Computed values

LDA (VWN) run on SrRhCoSi2(100) slab (I-4m2), 8.0-Å-thick slab finished: density of states within about 0.2 eV of the Fermi level = 0.537 states/eV per atom
LDA run on YbPb3, (111) thin film, ≈8 Å thick, Pb → Pd substitution at the outermost Pb sites (remark: doubtful) finished: density of states within about 0.2 eV of the Fermi level = 0.480 states/eV per atom
PBEsol run on Ni4Au2Sn7(100) slab (C2/m), 19.7-Å-thick slab finished: density of states within about 0.2 eV of the Fermi level = 0.455 states/eV per atom
r2SCAN+SOC run on MgRhPdZn (F-43m) finished: density of states within about 0.2 eV of the Fermi level = 0.294 states/eV per atom, mean Fermi velocity = 6.826 10⁵ m/s
HSE06 run on MnAl(110) slab (Pm-3m), 18.5-Å-thick slab finished: density of states within about 0.2 eV of the Fermi level = 0.308 states/eV per atom, spin polarisation near the Fermi level = -42.28 %, largest spin moment on one atom = 4.162 μB
r2SCAN run on PtAg2, (10-11) thin film, film thickness ~11 Å, {511}-oriented with respect to the parent cubic axes, Au in place of the outermost Ag finished: density of states within about 0.2 eV of the Fermi level = 0.365 states/eV per atom
LDA run on Nb2Mo (I4/mmm), (001) surface, 14.6 Å film finished: density of states within about 0.2 eV of the Fermi level = 1.056 states/eV per atom
LDA run on TiVAs(101) slab (P4/nmm), 9.5-Å-thick slab finished: density of states within about 0.2 eV of the Fermi level = 1.017 states/eV per atom
LDA run on Sr2Ag2Ge(100) slab (C2/c), 9.8-Å-thick slab finished: density of states within about 0.2 eV of the Fermi level = 0.495 states/eV per atom
r2SCAN+SOC run on Y6C2NTe3(010) slab (C2/m), 11.3-Å-thick slab finished: density of states within about 0.2 eV of the Fermi level = 0.402 states/eV per atom
PBEsol run on Rh4Pt5, (110) thin film, film thickness ~12 Å, {100}-oriented with respect to the parent cubic axes, Ni in place of the outermost Pt finished: density of states within about 0.2 eV of the Fermi level = 1.817 states/eV per atom, spin polarisation near the Fermi level = 0.28 %, largest spin moment on one atom = 0.714 μB
LDA run on Ru4NiSi5 (C2/m), (100) surface, 11.7 Å film finished: density of states within about 0.2 eV of the Fermi level = 0.374 states/eV per atom
LDA run on Mg5In (Amm2) finished: density of states within about 0.2 eV of the Fermi level = 0.397 states/eV per atom
HSE06 run on Sc3ZnGa3Ge2(10-10) slab (P-62m), 5.9-Å-thick slab finished: density of states within about 0.2 eV of the Fermi level = 0.262 states/eV per atom
PBEsol run on ThSi2-type YSi2 finished: density of states within about 0.2 eV of the Fermi level = 0.409 states/eV per atom
r2SCAN run on LaZn4(110) slab (Cmcm), 10.6-Å-thick slab finished: density of states within about 0.2 eV of the Fermi level = 0.609 states/eV per atom